Compound & System & Theory & Remark & ¹¹⁵In quadrupolar coupling constant C_Q [MHz] \\
\hline
amorphous-phase InGaZnO$_4$ & In atom (bonded to 6 O at 2.12 to 2.27 Å), no defects, quench #8 & HSE06 on r2SCAN geometries & such values missed their lab check, which had only other elements; a learned potential made the glass & -177 \\